Formula  Symmetry  Theory  Direct absorption onset at α = 1 μm⁻¹ [eV]  Calculated excess of the optical onset over the energy gap [eV]  Direct absorption onset at α = 10 μm⁻¹ [eV]  Direct optical absorption coefficient α at λ = 589 nm [per μm]  Maximum theoretical PV efficiency for a 0.5-micrometer-thick absorber (direct absorption only) [%]
Na2CoSe2  Ibam  r2SCAN shifted to the HSE06 gap  3.24  0.24  3.29  0.00  2.4